Q: What does LDA give for Co₂Pt₇ (P3̄1m)?
A: The volume per atom is 13.9 Å^3/atom.

Task: estimate the PET-MAD-S 1.6 (machine-learned potential) result for PbCdSn2Se4 (P-1).
Answer: volume per atom 26.8 Å^3/atom

Q: What does rMS-RPBEl give for La₂CoNiCu₂Si₄ (P4mm) (+3% biaxial strain in the (110) plane)?
A: The volume per atom is 17.0 Å^3/atom.

Task: estimate the rVV10 result for Ti₂PtSe₆ (C2/m) (at 6 GPa).
Answer: volume per atom 20.6 Å^3/atom